DFT results

Ti9Nb3Sn3C8As3 in Pm was studied in PBEsol, where its net magnetic moment μ equals 0.0 μB/atom.
Within HSEsol, Pb12Ti11TcO35F in Fmm2 (remark: the magnetic order is undecided) is found to have a net magnetic moment μ of 0.0 μB/atom.
Within r2SCAN, Y5Co4Al3 in Pm is found to have a net magnetic moment μ of 0.0 μB/atom.
Within r2SCAN, Sc2HfTiOs4 in I4/mmm is found to have a net magnetic moment μ of 0.0 μB/atom.
Within r2SCAN, NiInSn2 in Cmce is found to have a net magnetic moment μ of 0.0 μB/atom.
Within r2SCAN, K6SrSi4O12 in C2/m is found to have a net magnetic moment μ of 0.0 μB/atom.
Na3Ta8N12 in C2/m was studied in r2SCAN, where its net magnetic moment μ equals 0.0 μB/atom.
Within HSEsol, Mg7Cd8Zn16SnTe32 in Cm is found to have a net magnetic moment μ of 0.0 μB/atom.